When CoPt2RuSi4 (Pm) (at 3 GPa) is calculated with GGA-PBEsol, the net moment is 0.01 μB per atom.